Calculated properties

At the DFT-PBE level, the VTlC2 (11-20) surface (R3m) (7.0 Å thin film) shows a theoretical lowest direct band-gap energy E_dir of 0.475 eV. According to DFT-r2SCAN, PbTiSrBaO6 (Pmm2) has an average electron effective mass of 0.51 m₀. At the EAM (force field) level, the Pd3Pt2 (001) surface (Immm) (13.9 Å thin film) shows an E_surf of 1.8 J/m^2. According to DFT-PBEsol, Ga4InAs5 (I-4) (remark: doubtful: the gap is so narrow that the bands may be inverted) has a harmonic mean of the directional hole effective masses of 0.038 m₀. At the DFT-PBE level, Cd incorporated on the In sublattice (site 1 of 3) in In3Au2Sb (R3m) (substituted fraction x = 1/12) (remark: doubtful) shows an electronic DOS in a window of about ±0.4 eV centered on the Fermi energy of 0.324 states/eV per atom. At the DFT-r2SCAN level, Ga3InCd2O8 (R-3m) shows a theoretical largest eigenvalue gap in the neighborhood of the Fermi level of 1.777 eV and a theoretical ε(lowest unoccupied) − ε(highest occupied) of 1.777 eV. At the DFT-PBE level, N incorporated on the O sublattice (next to 1 Nb) in B-niobium pentoxide (substituted fraction x = 1/20) shows a unit-cell edge length a of 12.88 angstrom, a unit cell dimension b of 4.963 angstrom, a lattice constant c of 5.672 angstrom, an average distance from the dopant site to its nearest neighbor of 1.909 angstrom and a lattice volume change on a per-atom basis of 0.938 %. According to MACE-MPA-0+D3(BJ) (machine-learned potential), the α-gallium oxide (0001) surface (R-3c) (9.0 Å thin film) has an E_surf of 1.4 J/m^2. According to HSE06@PBE, the Al2GaAs3 (11-20) surface (P3m1) (6.0 Å thin film) has a theoretical lowest direct band-gap energy E_dir of 1.113 eV. According to DFT-PBE, FeCoSn2 (P6/mmm) has an enthalpy of formation of 0.0 eV atom⁻¹. According to optB88-vdW, TaNbMoWSe8 (Pmm2) has an enthalpy of formation of -0.7 eV atom⁻¹. According to LAK, C40 chromium disilicide (remark: doubtful: it includes the strain energy of another functional's geometry) has an enthalpy of formation of -0.1 eV atom⁻¹. In the lab, it shows a formation enthalpy of -80 kJ/mol (298 K). At the DFT-PBEsol level, a (010)-oriented film of SnHfO4 (approximately 10 Å in thickness, {110}-oriented with respect to the parent tetragonal axes) shows a CBM depth below vacuum of 5.7 eV. At the HSEsol level, the (100) surface of Al2AsSb (P-4m2) (19.1 Å film) shows a theoretical bandgap energy of 1.3 eV. At the r2SCAN+D4 level, a two-dimensional (2D) nanosheet of GaInSSe (R3m) (4-layer slab) shows a theoretical bandgap energy of 1.2 eV. According to DFT (LDA), a neutral N vacancy in Ti4ZnSnN2 (P-6m2) (32-atom cell) has an avg. 1NN radial relaxation around the defect (+ outward, − inward) of 0.037 angstrom and a maximum host-atom displacement of 0.049 angstrom.